Calculated properties

According to PBE, the (001) ThAgAu2 surface (Pmmn) has an adsorption energy of CO by PBE of -1.26 eV.